Calculated properties

1. CsTlMgBr6 (space group No. 149): r²SCAN+rVV10 field gradient Vzz (Cs) -6.03 ×10²¹ V/m², field gradient's asymmetry (Cs) 0.00, quadrupole coupling size (Cs) 0.500 MHz, highest NQR line (Cs) 0.107 MHz, field gradient Vzz (Tl) 0.26 ×10²¹ V/m², field gradient's asymmetry (Tl) 0.00
2. Fe2NbGa (space group No. 123): r2SCAN meta-GGA field gradient Vzz (Fe) -1.64 ×10²¹ V/m², field gradient's asymmetry (Fe) 0.84, field gradient Vzz (Nb) 0.58 ×10²¹ V/m², field gradient's asymmetry (Nb) 0.00, quadrupole coupling size (Nb) 4.49 MHz, highest NQR line (Nb) 0.748 MHz
3. Rb2CdAsH (space group No. 11): r²SCAN+rVV10 field gradient Vzz (Cd) 27.7 ×10²¹ V/m², field gradient's asymmetry (Cd) 0.20, field gradient Vzz (As) 8.32 ×10²¹ V/m², field gradient's asymmetry (As) 0.95, quadrupole coupling size (As) 62.5 MHz, highest NQR line (As) 35.7 MHz
4. SrBi2As2 (space group No. 166): r²SCAN+rVV10 field gradient Vzz (Sr) 1.12 ×10²¹ V/m², field gradient's asymmetry (Sr) 0.00, quadrupole coupling size (Sr) 8.27 MHz, highest NQR line (Sr) 1.38 MHz, field gradient Vzz (Bi) -43.5 ×10²¹ V/m², field gradient's asymmetry (Bi) 0.00
5. C16H15FN4O (space group P-1): r²SCAN+rVV10 field gradient Vzz (O) -14.6 ×10²¹ V/m², field gradient's asymmetry (O) 0.25, quadrupole coupling size (O) 9.03 MHz, highest NQR line (O) 2.68 MHz, field gradient Vzz (F) 27.4 ×10²¹ V/m², field gradient's asymmetry (F) 0.14
6. Sc2TiAlN (space group P4/mmm): r2SCAN meta-GGA field gradient Vzz (Sc) -6.23 ×10²¹ V/m², field gradient's asymmetry (Sc) 0.27, quadrupole coupling size (Sc) 33.1 MHz, highest NQR line (Sc) 7.05 MHz, field gradient Vzz (Ti) -10.3 ×10²¹ V/m², field gradient's asymmetry (Ti) 0.00
7. CsTlPbBi2 (space group I-4m2): r²SCAN+rVV10 field gradient Vzz (Pb) -3.37 ×10²¹ V/m², field gradient's asymmetry (Pb) 0.00, field gradient Vzz (Bi) 41.3 ×10²¹ V/m², field gradient's asymmetry (Bi) 0.47, quadrupole coupling size (Bi) 421 MHz, highest NQR line (Bi) 69.0 MHz
8. Li4CdO3 (space group No. 166): r2SCAN meta-GGA field gradient Vzz (Cd) -2.40 ×10²¹ V/m², field gradient's asymmetry (Cd) 0.00